Simulation summary

CdSnO3 (space group R-3), on the lattice of CoSnO3
functional: DFT-PBEsol
computed minimum direct band gap: 1.815 eV
expt.: unstrained CdSnO3 (ilmenite, R-3): band gap = 3.07 eV